{"compound": "WAlSb (tungsten aluminum antimonide)", "space_group": "Fmm2", "method": "AM05", "density of states within about 0.4 eV of the Fermi level [states/eV per atom]": 0.196}